DFT results

[DFT (LDA)] Ga-Gd co-doped wurtzite AlN with 12.5% Ga and 12.5% Gd on the cation sites, 0 GPa, one Al36Ga6Gd6N48 quasirandom supercell, spatially uniform +P to −P switching through P6_3/mmc (remark: the same calculation in r2SCAN+rVV10 missed its lab check; real films switch at far lower fields): homogeneous-switching coercive field from the path's steepest slope, forward = 27.0 MV/cm, intrinsic coercive field from the maximum slope of the switching path, backward = 27.4 MV/cm
[DFT (LDA)] polar orthorhombic (Pca21) ZrO2 with Sr on 6.25% of the cation sites and W on 6.25% of the cation sites, stress-free, one quasi-random Zr28Sr2W2O64 cell, uniform polarization reversal through the tetragonal structure (remark: the same calculation in r2SCAN+rVV10 missed its lab check; probably an upper bound; real films switch at far lower fields): homogeneous-switching coercive field from the path's steepest slope, forward = 6.0 MV/cm, intrinsic coercive field from the maximum slope of the switching path, backward = 7.9 MV/cm
[DFT-PBEsol] polar orthorhombic (Pca21) Hf0.5Zr0.5O2 with Mg on 3.12% of the cation sites and W on 3.12% of the cation sites, stress-free, one quasi-random Hf15Zr15MgWO64 cell, uniform polarization reversal with oxygen crossing the cation planes, through Pbcm (remark: the same calculation in r2SCAN+rVV10 missed its lab check; real films switch at far lower fields): homogeneous-switching coercive field from the path's steepest slope, forward = 16.6 MV/cm, intrinsic coercive field from the maximum slope of the switching path, backward = 16.6 MV/cm
[DFT-PBEsol] ferroelectric orthorhombic (Pca2_1) Hf0.5Zr0.5O2 with 1.56% uncompensated oxygen vacancies (per O site), (111) film, 0% biaxial strain, Hf16Zr16O63 SQS cell, homogeneous polarization switching via the tetragonal phase (remark: the same calculation in r2SCAN+rVV10 missed its lab check; real films switch at far lower fields): homogeneous-switching coercive field from the path's steepest slope, forward = 14.1 MV/cm, intrinsic coercive field from the maximum slope of the switching path, backward = 13.9 MV/cm
[DFT (r2SCAN)] Zn-Ti co-doped wurtzite AlN with 8.33% Zn and 8.33% Ti on the cation sites, (0001)-oriented film at +2% epitaxial strain, biaxial, one Al40Zn4Ti4N48 special quasirandom structure, uniform switching through the hexagonal layered (h-BN-type) phase (remark: the same calculation in r2SCAN+rVV10 missed its lab check; real films switch at far lower fields): homogeneous-switching coercive field from the path's steepest slope, forward = 23.6 MV/cm, intrinsic coercive field from the maximum slope of the switching path, backward = 22.9 MV/cm
[DFT (r2SCAN)] Sc,H-codoped polar orthorhombic Hf0.5Zr0.5O2 (Pca2₁) with Sc on 6.25% of cation sites and H on 3.12% of anion sites, stress-free boundary conditions, one quasirandom Hf15Zr15Sc2O62H2 simulation cell, whole-cell polarization switching that swaps polar and spacer layers (remark: the same calculation in r2SCAN+rVV10 missed its lab check; another path to the same state is lower; real films switch at far lower fields): homogeneous-switching coercive field from the path's steepest slope, forward = 15.7 MV/cm, intrinsic coercive field from the maximum slope of the switching path, backward = 12.4 MV/cm
[r2SCAN+rVV10] wurtzite GaN with Sr on 25% of the cation sites and Hf on 25% of the cation sites, stress-free, one quasi-random Ga24Sr12Hf12N48 cell, uniform polarization reversal through the layered hexagonal structure (remark: this method missed its lab check; real films switch at far lower fields): homogeneous-switching coercive field from the path's steepest slope, forward = 28.9 MV/cm, intrinsic coercive field from the maximum slope of the switching path, backward = 21.8 MV/cm
[DFT-PBEsol] wurtzite Zn0.67Mg0.33O with Be on 4.17% of the cation sites, stress-free, one quasi-random Zn30Mg16Be2O48 cell, uniform polarization reversal through the layered hexagonal structure (remark: the same calculation in r2SCAN+rVV10 missed its lab check; real films switch at far lower fields): homogeneous-switching coercive field from the path's steepest slope, forward = 14.0 MV/cm, intrinsic coercive field from the maximum slope of the switching path, backward = 13.7 MV/cm